Simulation summary

According to DFT-HSE06, AgGa₄AlSe₈ in P4̄2m (remark: doubtful: it includes the strain energy of another functional's geometry) has an enthalpy of formation of -0.7 eV atom⁻¹.
At the DFT-r2SCAN level, Rb3Nb2S11 in C2/c (remark: doubtful: it includes the strain energy of another functional's geometry) shows an enthalpy of formation of -1.0 eV atom⁻¹.
At the DFT-r2SCAN level, V₂Mn₃Co in R3̄m (remark: doubtful: a missing or small moment may come from starting with too little spin, or none) shows an enthalpy of formation of 0.2 eV atom⁻¹.
According to TM, Sc₂Cu₂Sn in P4/mbm (remark: doubtful: the cell isn't fully relaxed) has an enthalpy of formation of -0.5 eV atom⁻¹.
At the BLYP level, Lu4Pd5In in P4/mmm (remark: doubtful: it includes the strain energy of another functional's geometry) shows an enthalpy of formation of -0.9 eV atom⁻¹.
According to DFT-PBEsol, LiCu₂F₄ in Fd3̄m has an enthalpy of formation of -1.7 eV atom⁻¹.
At the PBEsol+D3 level, Cd₂SSe in R3̄m shows an enthalpy of formation of -0.6 eV atom⁻¹.
According to DFT-PBEsol, CuZn₂AlTe₄ in Aem2 has an enthalpy of formation of -0.3 eV atom⁻¹.
According to DFT-PBEsol, Ga6P4SbAs in C222 has an enthalpy of formation of -0.3 eV atom⁻¹.
At the HSE06+D3(BJ) level, CSe2 in R-3c (remark: doubtful: it includes the strain energy of another functional's geometry) shows an enthalpy of formation of 0.8 eV atom⁻¹.
According to MACE-MPA-0 (machine-learned potential), Mn₂Pd₄InPb in R3̄m has an enthalpy of formation of -0.3 eV atom⁻¹.
According to DFT (LDA), K₂PbBr₆ in I4/m has an enthalpy of formation of -1.4 eV atom⁻¹.